Simulation summary

| formula | symmetry | system | theory | remark | result |
|---|---|---|---|---|---|
| gas-phase dissociative ionization e⁻ + Mo(cod)(CO)3 → Mo(cod)(CO)2⁺ + CO + 2 e⁻ | - | cod: 1,5-cyclooctadiene | PBE0-D3(BJ)//ωB97X-D3(BJ) | not checked against measurements | 0 K thermochemical threshold energy 8.42 eV |
| Si DB with three O nearest neighbours near the Si(001)/SiO2 interface (model #3) | - | 3.6 Å into the amorphous SiO2 from interface 2, total charge 0, reaction: Si• + H2O → Si-OH + H | HISS | one path at one site in one model; the released atom ends up bonded, not free; not checked against measurements | Ea,fwd 1.13 eV |
| Cu | Fm-3m | randomly placed Ru atoms on Cu sites, 2.9 per 100 lattice sites, atoms at rest, averaged over directions | r2SCAN + Kubo-Greenwood on PBEsol geometries | not checked against measurements; over 15% unsure, as the sampled cells differ | ρ_res 23.2 μΩ-cm; specific residual resistivity of the defects ρ0/c 8.0 μΩ cm per % of sites |
| single Pd adatom on free-standing monolayer h-BN with an H-terminated six-atom ring vacancy (6 rim atoms, one H each) | - | - | HSE06+rVV10 on r2SCAN+rVV10 geometries | not checked against measurements; leaving the opening costs more | through-sheet diffusion barrier from where the atom lands 0.03 eV |
| amorphous As2Se3 | - | reaction As-As + H2O → As-OH + H-As of one molecule with one As-As bond, mean over 3 typical bonds | PBE0-D3(BJ) on r2SCAN+rVV10 geometries | barely checked against measurements; a learned potential made the glass; probably about 0.2 eV too low, to judge by coupled cluster on molecules; many such bonds gave no path; at some sites the attacked bond doesn't fully break; at some sites a higher saddle may lie on the way | TS energy (relative to the isolated molecule and bare glass) 2.02 eV; E_act with respect to the molecule's most favorable state next to the bond 2.45 eV |
| Cr on Hf's site in free-standing monolayer 1T-HfS2 | - | - | r2SCAN+rVV10 + spin-orbit coupling | depends on the cell's size; one charge is never the lowest in HSE06 (negative U); such values missed their lab check | ε(+1/0) − Ev -0.63 eV; Ec − ε(+1/0) 2.19 eV; ε(+1/0) vs. vacuum -7.27 eV |
| splitting of Si(CH3)3–OSiH3 (a cluster mimicking low-k organosilica) at the Si–O bond by HCl under aqueous conditions | - | extra explicit H2O: 3, etchant: 1 mol/L, preassociated, pathway: direct, no adduct | PBE0-D3(BJ)/SMD//B3LYP-D4 | this method missed its lab check | relative Gibbs energy of the pre-reactive complex (25 °C, separated reactants as zero) 22.7 kJ/mol; Gibbs free energy of the transition state (Si–Cl formation, Si–O cleavage, 2 H transfers) relative to the separated reactants at 25 °C 95.3 kJ/mol; G_rel of the product complex (25 °C, reference: infinitely separated reactants) 46.3 kJ/mol |
| first transition state in the aqueous cleavage of the Si-N bond of Si(OH)3-NHSiH3 (a cluster model of silicon nitride) by HF with H3O⁺ | - | 3 further explicit waters, etchant at 1 mol/L, its parts already together, associative path; at this point: Si-F forms and H transfer | ωB97M-V/SMD//B3LYP-D4 | - | Wiberg index of the scissile Si–N bond to the leaving group 0.52; charge of the central Si in Knizia's intrinsic atomic orbital scheme 1.91 e; charge of the departing N atom in the intrinsic atomic orbital basis -0.95 e; Wiberg bond index of the forming Si–F bond 0.13 |
| amorphous Ga2O3 | - | O atom (bonded to 4 Ga at 1.98 to 2.15 Å), sample 2, generated by quenching, no defect introduced | LAK on r2SCAN geometries | such values missed their lab check; a learned potential made the glass; the sign means little, as η is near 1 | ¹⁷O C_Q 2.43 MHz |
| thermal ALD of Ni2Si on Ni-terminated δ-Ni2Si(100) (axes b < a < c) from Ni(iPr-dad)2, then SiH2Cl2 | - | doses: 10 Pa for 2 s then 100 Pa for 10 s, with 5 s purges, iPr-dad: 1,4-diisopropyl-1,4-diazabutadiene | a mean-field microkinetic model on r2SCAN+rVV10//rev-vdW-DF2 (worse than guessing on published processes) | this model missed its lab check; growth from the precursor alone may be false; the model has no sink for the precursor's carbon, so any that stays limits growth; some by-products' volatility is assumed; no growth of Ni2Si, with solid Si3N4 favoured; that may be false, as this functional puts deposition too far uphill | net areal density of Ni atoms added per cycle at 100 °C 0.00 atoms/nm²; net areal density of Si atoms added per cycle at 100 °C 0.00 atoms/nm²; net areal density of Ni atoms added per cycle at 200 °C 0.031 atoms/nm²; net areal density of Si atoms added per cycle at 200 °C 0.062 atoms/nm² |
| B2 ruthenium monoaluminide | Pm-3m | Sc_Ru center | DFT-r2SCAN | not checked against measurements | Ω_rel 8.9 Å³; rate of change of formation energy with (001) in-plane biaxial tensile strain -132 meV/%; formation energy change per unit tensile strain under [100] uniaxial stress -45 meV/% |
| HCOOH* + F* → HCOO* + HF* on Ru(0001) | - | - | harmonic transition-state theory on rev-vdW-DF2 | this method missed its lab check on barriers | log10 of the site-normalized backward rate constant in s⁻¹ at unit coverages, 300 °C 9.7 |
| InGaZnO4 (amorphous, 6.9 surface OH per nm²) | - | surface Ga atom (bonded to 3 O, and to Cl of the adsorbate; 1.2 Å below the adsorbate-free surface's top heavy atom) beside reacted SiHCl3 (split into Cl2HSi (on O) and Cl (on Ga)), θ = 0.86 nm⁻² | PBEsol ΔSCF on r2SCAN+rVV10 geometries | its lab check passed, but had no case like this; one small patch, and a learned potential made the glass; the surface is metastable, as it has a lower form; other products may be lower | ΔBE(Ga 2p3/2) vs. the substrate peak 0.75 eV |
| gas-phase reaction PH2 → PH + H | - | - | ωB97M-V//PBE0-D3(BJ) | - | BDE at 298 K 326.2 kJ/mol; ΔrG (298 K, 1 bar) 297 kJ/mol; ΔrG (500 K, 1 bar) 276 kJ/mol; ΔrG (700 K, 1 bar) 255 kJ/mol |
| Langmuir–Hinshelwood step CH3OH* + F* → CH3O* + HF* on the (110) surface of Mo precovered with 7.1 F per nm² | - | slab area 1.12 × 10⁻¹⁴ cm² per cell | rev-vdW-DF2 | the layer rearranges into a higher form than its reference, and a lower one may exist | stretched O-H bond length in the TS geometry (bond breaking) 2.16 angstrom; H-F bond length in the transition state (forming bond) 0.94 angstrom; ν_imag of the transition state (magnitude, slab frozen) 303 1/cm; net adsorbate charge at the transition state from Bader analysis -0.58 e; zero-point energy contribution to the forward activation barrier -0.10 eV |
| polar o-Hf0.5Zr0.5O2 with 6.25% of the cations replaced by Ce | - | ε = +2% (biaxial), (111) film, Hf15Zr15Ce2O64 SQS supercell, uniform P reversal along the tetragonal-mediated path | r2SCAN+rVV10 | this method missed its lab check; the tetragonal structure is distorted; real films switch at far lower fields | theoretical intrinsic coercivity from the steepest slope of the polarization-reversal path, forward 9.8 MV/cm; theoretical intrinsic coercivity from the steepest slope of the polarization-reversal path, backward 9.2 MV/cm |